Q: What does r2SCAN give for an In atom (bonded to 6 O; 3.89 Å from the defect) at an O vacancy holding one H (charge +1; as H on metal; the missing O was bonded to 2 In and 2 Zn; nearest metals Zn at 1.9 Å, In at 2.0 Å, In at 2.4 Å, Zn at 2.5 Å and Zn at 3.8 Å) in non-crystalline InGaZnO₄ (remark: not checked against measurements; a learned potential made the glass; without the cell's charged background, about 0.2 eV higher per unit of positive charge; with the core hole its sign may differ)?
A: The In 1s XPS binding energy shift (initial-state approximation) referenced to the mean of all In sites in the defect-free film is -0.13 eV and the In 1s BE shift (initial state only, same atom, defective minus pristine) is 0.13 eV.